First-principles data

[optB88-vdW on rev-vdW-DF2 geometries] bare Cu(100) substrate, ordered monolayer of the amine C8H19N (R-NH2 → RNH2*, R = octyl), 2-molecule cell, 5.26 molecules/nm² (remark: this kind of calculation missed its lab check; such changes were mostly too negative; noisy by about 0.05 eV): change in work function after coating (Δφ) = -2.76 eV
[rev-vdW-DF2] clean monoclinic HfO₂(001), ordered monolayer of the sulfonic acid C12H26O3S (R-SO3H → RSO3* + H*, R = dodecyl, H* on a surface anion), 1-molecule cell, 3.79 molecules/nm² (remark: this kind of calculation missed its lab check; such changes were mostly too negative): ΔWF upon coating (vacuum-level offset, band bending not included) = -1.29 eV
[r2SCAN+rVV10 on rev-vdW-DF2 geometries] bare W(110) substrate, ordered monolayer of the phosphonic acid C18H39O3P (R-PO(OH)2 → RPO3* + H2, R = octadecyl), 1-molecule cell, 3.54 molecules/nm² (remark: this kind of calculation missed its lab check; such changes were mostly too negative): change in work function after coating (Δφ) = -1.67 eV
[BEEF-vdW on rev-vdW-DF2 geometries] bare Mo(110), ordered monolayer of the carboxylic acid C13H23F3O2 (R-COOH → RCOO* + ½ H2, R = 12,12,12-trifluorododecyl), 4.77 molecules per nm², 1 per cell (remark: this kind of calculation missed its lab check; such changes were mostly too negative; a carboxylate has bent over, and binds through its carbon too): change in work function after coating (Δφ) = 0.73 eV
[BEEF-vdW on rev-vdW-DF2 geometries] uncoated TiN(100) substrate, ordered monolayer of the thiol C12H10S (R-SH → RS* + ½ H2, R = biphenyl-4-yl), 1-molecule cell, 3.74 molecules/nm² (remark: this kind of calculation missed its lab check; such changes were mostly too negative): change in work function after coating (Δφ) = 0.97 eV
[rev-vdW-DF2] clean monoclinic ZrO₂(1̄11), ordered monolayer of the carboxylic acid C7H6O2 (R-COOH → RCOO* + H*, R = phenyl, H* on a surface anion), 1-molecule cell, 2.25 molecules/nm² (remark: this kind of calculation missed its lab check; such changes were mostly too negative): ΔWF upon coating (vacuum-level offset, band bending not included) = -0.93 eV
[BEEF-vdW on rev-vdW-DF2 geometries] bare anatase TiO2(101), ordered monolayer of the amine C12H27N (R-NH2 → RNH2*, R = dodecyl), 2.58 molecules per nm², 1 per cell (remark: this kind of calculation missed its lab check; such changes were mostly too negative): ΔWF upon coating (vacuum-level offset, band bending not included) = -1.83 eV
[r2SCAN+rVV10 on rev-vdW-DF2 geometries] hydrogen-terminated silicon (111) surface with a single hydrogen atom on every outermost silicon atom, ordered monolayer of the alkene C12H7F17 (Si-H* + R-CH=CH2 → Si-CH2CH2R*, R = 1H,1H,2H,2H-perfluorodecyl), 2-molecule cell, 2.23 molecules/nm² (remark: this kind of calculation missed its lab check; such changes were mostly too negative): ΔWF upon coating (vacuum-level offset, band bending not included) = -0.10 eV
[optB88-vdW on rev-vdW-DF2 geometries] uncoated Cu₂O(111) substrate, ordered monolayer of the thiol C6H5F9S (R-SH → RS* + H*, R = 1H,1H,2H,2H-perfluorohexyl, H* on a surface anion), 1-molecule cell, 1.61 molecules/nm² (remark: this kind of calculation missed its lab check; such changes were mostly too negative; a non-stoichiometric surface may be more stable; includes a rearrangement of the surface): ΔWF upon coating (vacuum-level offset, band bending not included) = -1.05 eV
[BEEF-vdW on rev-vdW-DF2 geometries] bare Ag(111) substrate, ordered monolayer of the phosphonic acid C8H19O3P (R-PO(OH)2 → RPO3H* + ½ H2, R = octyl), 1-molecule cell, 3.47 molecules/nm² (remark: this kind of calculation missed its lab check; such changes were mostly too negative): change in work function after coating (Δφ) = -0.43 eV
[BEEF-vdW on rev-vdW-DF2 geometries] clean monoclinic WO₃(001), ordered monolayer of the phosphonic acid C11H25O4P (R-PO(OH)2 → RPO3H* + H*, R = 11-hydroxyundecyl, H* on a surface anion), 2-molecule cell, 3.69 molecules/nm² (remark: this kind of calculation missed its lab check; such changes were mostly too negative; protons moved, so the layer isn't quite the equation's product): ΔWF upon coating (vacuum-level offset, band bending not included) = -1.77 eV
[r2SCAN+rVV10 on rev-vdW-DF2 geometries] bare Au(111) substrate, ordered monolayer of the thiol C12H26S (R-SH → RS* + ½ H2, R = dodecyl), 2-molecule cell, 3.92 molecules/nm² (remark: this kind of calculation missed its lab check; without the metal adatoms that real thiolates bind; such changes were mostly too negative; without the herringbone reconstruction): change in work function after coating (Δφ) = -1.33 eV